First-principles data

* Si(111), with one H on each top Si atom, etch step (*Si)3SiH + NH3(g) → (*Si)2SiH(NH2) + *SiH (NH3 breaking the Si-Si back bond), 1.15 nm² cell: r²SCAN+rVV10 (remark: this method missed its lab check on barriers) activation barrier (from the adsorbed state) 1.78 eV, transition-state energy (relative to the separated reactants) 1.67 eV, reverse barrier 1.02 eV, overall barrier (largest rise from any state to a later one) 1.78 eV
* α-cristobalite SiO2(101) with 4.9 single silanols per nm², reaction O-GaMe2* + O → O-GaMe(CH2)* + OH (hydrogen abstraction by a radical; following O-H* + GaMe3 → O-GaMe2* + CH4; the grafted Ga is bonded to one O and one OH of the surface), 1.63 nm² cell: RPBE//r²SCAN+rVV10 (remark: not checked against measurements) activation barrier (from the adsorbed state) 0.15 eV, transition-state energy (relative to the separated reactants) -0.14 eV, reverse barrier (from the adsorbed products) -0.08 eV, overall barrier (largest rise from any state to a later one, desorption included) 0.22 eV